[DD-PBE0 on HSE06 geometries] bixbyite In2O3 (Ia-3), Si on In's site next to Zn on In's site, charge +1, spin 1/2, on the In site with 6 O at a mean 2.19 Å and the In site with 6 O at a mean 2.19 Å, about C1 symmetry (remark: a lower, rearranged state exists): sum of In atomic spin populations = -0.02 electrons, sum of O atomic spin populations = 1.03 electrons, sum of Si atomic spin populations = -0.01 electrons, sum of Zn atomic spin populations = 0.00 electrons
[RPBE on r2SCAN+rVV10 geometries] short-circuited TiN(111)/Pca2_1-Hf0.5Zr0.5O2(001)/TiN(111) heterostructure with each electrode terminated by its N plane, N = 8 cation planes, ordered alloy, strained rock-salt TiN fitted to the film, atomically sharp single-domain model, polarization referenced to cubic fluorite, 1/2 O removed for every outermost cation at the top interface, polarization directed away from the top interface (remark: not checked against measurements; an electrode reconstructed in the reference capacitor; includes any change in the interface's reconstruction): uncorrected oxygen removal energy at the stoichiometric interface with respect to O2 at 0 K = 2.71 eV per O removed